First-principles data

BH2Br on Mo(110) was studied in detailed balance with unit sticking on optB88-vdW//rev-vdW-DF2 (remark: the same calculation in rev-vdW-DF2 missed its lab check on binding energies; some starts fell apart, so it may be short-lived), where its log10 of the desorption rate constant in s⁻¹ (200 °C) equals -12.4, its log10 of the desorption rate constant in s⁻¹ (300 °C) equals -7.3 and its log10 of the desorption rate constant in s⁻¹ (400 °C) equals -3.7.
Within detailed balance with unit sticking on rev-vdW-DF2, cymene adsorbed on Ru(10-15) (cymene: p-cymene) (remark: this method missed its lab check on binding energies) is found to have a log10 of the desorption rate constant in s⁻¹ (200 °C) of -11.4, a log10 of the desorption rate constant in s⁻¹ (300 °C) of -6.0 and a log10 of the desorption rate constant in s⁻¹ (400 °C) of -2.2.